First-principles data

Formula	Space group	Case	Method	Remark	Electron affinity [eV]
monoclinic K3Sb2 (110) surface	No. 15	film thickness 6.4 Å	sX-LDA	doubtful: this k-mesh is coarse for a metal	1.7